Calculated properties

Q: What does PBEsol + spin-orbit coupling + Landauer transport give for the fcc Ir Σ9[1-10](771)/(-5-57) ATGB (remark: the same calculation in r2SCAN missed its lab check; may not be converged)?
A: The specific resistance is 0.629 fΩ m², the mean electron reflection probability (incident from the (771) grain) is 55.2 %, the mean electron reflection probability (incident from the (-5-57) grain) is 53.3 % and the Landauer conductance per area is 0.8623 ×10¹⁵ S/m².

Task: estimate the RPBE//r2SCAN+rVV10 result for the reaction O-H* + Zr(NMe2)4 → O-Zr(NMe2)3* + HNMe2 (first ligand exchange) on low-cristobalite SiO2(101) with 4.9 single silanol groups per square nanometre (1.63 nm² surface cell) (remark: not checked against measurements).
Answer: adsorption energy before reaction (negative if bound) 0.24 eV, reaction energy (from the separated reactants to the separated products) -0.91 eV, reaction energy (from the separated reactants to the separated products, at the best site found) -0.79 eV, reaction energy (from the separated reactants to the adsorbed products, before desorption) -0.75 eV and desorption energy of the gaseous product -0.16 eV

Task: estimate the ωB97M-V//ωB97X-D3(BJ) result for the gas-phase unimolecular decomposition of the CO2 cation to CO + O⁺ (remark: not checked against measurements; unsure, as CCSD(T) disagrees).
Answer: dissociation energy at 0 K 5.54 eV

Task: estimate the ωB97M-V//ωB97X-D3(BJ) result for the gas-phase dissociation ZrF4(PH3)⁺ (in loosely held pieces) → ZrF3(PH3) + F⁺ (remark: not checked against measurements).
Answer: dissociation energy at 0 K 14.43 eV